{"formula": "Ru2ZnB", "sg": "Cmcm", "xc": "r2SCAN", "Ru 4d projected DOS at the Fermi level (states/eV per Ru atom)": 0.79, "Zn 3d projected DOS at the Fermi level (states/eV per Zn atom)": 0.025, "B 2p projected DOS at the Fermi level (states/eV per B atom)": 0.065}
{"formula": "BaCu2RhF8", "sg": "C2/m", "xc": "r2SCAN", "remark": "elastically unstable", "elastic stiffness C46 [GPa]": -7.0}
{"formula": "ScHf2InN", "sg": "P4/mmm", "xc": "r2SCAN", "unscreened plasma frequency [eV]": 3.82, "√⟨v_F²⟩ [×10⁵ m/s]": 3.96, "resistivity–mean free path product (ρλ) [×10⁻¹⁶ Ω m²]": 13.9, "lowest Drude plasma frequency [eV]": 3.58, "maximum plasma energy ħω_p [eV]": 4.24, "resistivity scaling figure of merit ρλ for the best axis [×10⁻¹⁶ Ω m²]": 11.6}
{"formula": "Fe2Ni3Rh4", "sg": "C2/m", "xc": "r2SCAN", "unscreened plasma frequency [eV]": 4.69, "√⟨v_F²⟩ [×10⁵ m/s]": 3.50, "resistivity–mean free path product (ρλ) [×10⁻¹⁶ Ω m²]": 9.33, "lowest Drude plasma frequency [eV]": 3.86, "maximum plasma energy ħω_p [eV]": 5.80, "resistivity scaling figure of merit ρλ for the best axis [×10⁻¹⁶ Ω m²]": 6.02}
{"formula": "Ca2LaRh9", "sg": "R-3m", "xc": "r2SCAN", "Ca 3d projected DOS at the Fermi level (states/eV per Ca atom)": 0.15, "La 5d projected DOS at the Fermi level (states/eV per La atom)": 0.31, "La 4f projected DOS at the Fermi level (states/eV per La atom)": 0.049, "Rh 4d projected DOS at the Fermi level (states/eV per Rh atom)": 1.08}
{"formula": "TiCoRhCu", "sg": "Pmmm", "xc": "r2SCAN", "net magnetization [Bohr magnetons per atom]": 0.21}
{"formula": "Rb3PrAc2S6", "sg": "C2/m", "xc": "r2SCAN+rVV10", "per-atom electron population of the occupied S(3p) states": 4.9, "centroid of the occupied S 3p PDOS (E_VBM = 0) [eV]": -0.90}
{"formula": "K4La3UTe8", "sg": "R-3m", "xc": "r2SCAN+rVV10", "site-resolved magnetic moment (U) [μB]": 2.83}
{"formula": "ordered Sr0.5Ca0.5Zn", "sg": "P4/mmm", "xc": "r2SCAN", "ε1 at 633 nm": -4.7, "imaginary part of the dielectric function at 633 nm": 13}
{"formula": "NaH3Se2O6", "sg": "P21/c", "xc": "r2SCAN", "nearest-neighbour H–O distance [Å]": 1.01, "nearest-neighbour Se–O distance [Å]": 1.66, "nearest-neighbour Na–O distance [Å]": 2.33}
{"formula": "SnGeS3", "sg": "P21/c", "xc": "r2SCAN+rVV10", "tin electric field gradient (Vzz) [×10²¹ V/m²]": -13.4, "η of the EFG at Sn": 0.18, "germanium electric field gradient (Vzz) [×10²¹ V/m²]": 3.03, "η of the EFG at Ge": 0.46, "magnitude of the Ge quadrupole coupling constant [MHz]": 14.3, "frequency of the uppermost Ge NQR line [MHz]": 2.35}
{"formula": "Pt12Sn3Bi", "sg": "P4/mmm", "xc": "r2SCAN", "imaginary part of the interband dielectric function at 0.5 eV": 19, "imaginary part of the interband dielectric function at 0.75 eV": 20, "imaginary part of the interband dielectric function at 1 eV": 19, "imaginary part of the interband dielectric function at 1.25 eV": 17, "imaginary part of the interband dielectric function at 1.5 eV": 25, "imaginary part of the interband dielectric function at 2 eV": 42}